DFT results

| Crystal | Symmetry | System | Functional | Cubic force at classical thermal amplitudes (% of harmonic) | 100 × τ_4ph⁻¹/τ_total⁻¹ for heat-carrying modes | Coherence contribution to lattice thermal conductivity in percent |
|---|---|---|---|---|---|---|
| Ba2VB2O6 | C2/m | at 300 K | r²SCAN+U | 14 | 16 | 9 |